{"compound": "CuGaCrO4", "space_group": "Imma", "method": "r²SCAN+U", "shear modulus [GPa]": 80, "tensile modulus [GPa]": 212}
{"compound": "brownmillerite Sr2Co2O5", "space_group": "Pnma", "method": "r²SCAN+U", "shear modulus [GPa]": 54, "tensile modulus [GPa]": 140}